Computed values

We ran PBEsol on HSE06 geometries on the complex formed by gallium at a substitutional site and interstitial nickel (Ga(Si)–Ni(i)) in diamond cubic Si (charge 0, spin 1/2, about Cs symmetry, nucleus: Si with 4 Si at 2.34 to 2.36 Å, 4.47 Å from the atom with the most spin, mean of 2 alike) and found that its Voronoi spin population of the atom is 0.020 electrons.

We ran DD-PBE0 on HSE06 geometries on the complex formed by aluminum on the hafnium site and tantalum on the hafnium site (AlHf–TaHf) in HfZrO4 in Pc (polar orthorhombic phase, Hf and Zr in alternate (001) planes, charge -1, spin 1/2, about C1 symmetry, nucleus: Zr with 7 O at 2.02 to 2.31 Å, 3.43 Å from the atom with the most spin) and found that its Voronoi spin population of the atom is 0.012 electrons.

When the complex formed by titanium on the hafnium site and interstitial lithium (Ti(Hf)–Li(i)) in baddeleyite-type HfO2 (charge -1, spin 1, about C1 symmetry, nucleus: Ti with 7 O at 2.09 to 2.38 Å and 1 Li at 2.31 Å, part of the defect and with the most spin) is calculated with DD-PBE0 on HSE06 geometries, the Voronoi spin population of the atom is 1.568 electrons.

We ran r²SCAN on HSE06 geometries on selenium on the carbon site (SeC) in 4H-SiC in P6_3mc (4H polytype, charge +1, spin 1/2, on the hexagonal site of C, about Cs symmetry, nucleus: C with 4 Si at 1.84 to 1.89 Å, 1.84 Å from the atom with the most spin) and found that its Voronoi spin population of the atom is 0.029 electrons.

When the complex formed by tantalum on the zirconium site and interstitial hydrogen (Ta(Zr)–H(i)) in monoclinic ZrO2 (charge +1, spin 1/2, about C1 symmetry, nucleus: Ta with 7 O at 2.06 to 2.20 Å and 1 H at 2.36 Å, part of the defect and with the most spin) is calculated with PBEsol on HSE06 geometries (remark: this charge is never the stable one), the Voronoi spin population of the atom is 0.505 electrons.